Calculated properties

Crystal & Space group & experiment & Method & Remark & Result \\
\hline
HfPdPtY & F$\bar{4}$3m, no. 216 & - & r2SCAN & - & N(E) within ~0.2 eV of E$_{F}$ 0.752 states/eV per atom; average Fermi velocity 5.032 10⁵ m/s \\
AgTeTl & Pnma, no. 62 & formation enthalpy = -62.8 kJ/mol (298 K, EMF) & rMS-RPBEl & doubtful: it includes the strain energy of another functional's geometry & heat of formation -0.20 eV/atom \\
ordered GaP$_{0.4}$As$_{0.4}$Sb$_{0.2}$ & I$\bar{4}$m2, no. 119 & - & HISS+SOC & - & calculated smallest valence-to-conduction band gap at the same k-point 1.457 eV \\
Y4LaAl5 & P4/mmm & - & r²SCAN+rVV10 & - & N(E) within ~0.2 eV of E$_{F}$ 0.347 states/eV per atom \\